Computed values

- 4H-SiC, defect pair of a N dopant on a C site and a vacancy on the Si sublattice, 4H polytype, charge -1, Cs symmetry, atom: the defect's N, with 3 Si as neighbours: RPBE at r2SCAN's lattice largest wavenumber from the one-atom partial Hessian (rest of the lattice frozen) 752 cm⁻¹
- orthorhombic HfO$_2$ (hafnium oxide) (Pca2$_1$, No. 29), defect pair of a N dopant on an O site and a Sr dopant on a Hf site, charge 0, at a 3-fold site of O, C1 symmetry, atom: the defect's N, with 1 O, 3 Hf and 1 Sr as neighbours: r²SCAN largest wavenumber from the one-atom partial Hessian (rest of the lattice frozen) 771 cm⁻¹, ν̃_E (intermediate-stiffness axis, all other atoms fixed) 617 cm⁻¹, Einstein wavenumber along the softest principal axis (all other atoms fixed) 349 cm⁻¹
- alpha-quartz SiO$_2$, defect pair of a C dopant on an O site and an interstitial F atom, charge -1, C1 symmetry, atom: the defect's F, with 1 C, 5 O and 4 Si as neighbours: r²SCAN largest wavenumber from the one-atom partial Hessian (rest of the lattice frozen) 645 cm⁻¹, ν̃_E (intermediate-stiffness axis, all other atoms fixed) 240 cm⁻¹, Einstein wavenumber along the softest principal axis (all other atoms fixed) 185 cm⁻¹
- β-Si$_3$N$_4$, defect pair of a Mg dopant on a Si site and an O dopant on a N site, charge -1, Cs symmetry, atom: the defect's O, with 2 Si and 1 Mg as neighbours: r²SCAN largest wavenumber from the one-atom partial Hessian (rest of the lattice frozen) 784 cm⁻¹, ν̃_E (intermediate-stiffness axis, all other atoms fixed) 615 cm⁻¹, Einstein wavenumber along the softest principal axis (all other atoms fixed) 370 cm⁻¹
- diamond cubic Si (Fd$\bar{3}$m, No. 227), defect pair of a substitutional Au dopant and an interstitial F atom, charge +2, Cs but nearly C3v symmetry, atom: the defect's F, with 1 Si as neighbours: r²SCAN largest wavenumber from the one-atom partial Hessian (rest of the lattice frozen) 643 cm⁻¹, ν̃_E (intermediate-stiffness axis, all other atoms fixed) 117 cm⁻¹, Einstein wavenumber along the softest principal axis (all other atoms fixed) 115 cm⁻¹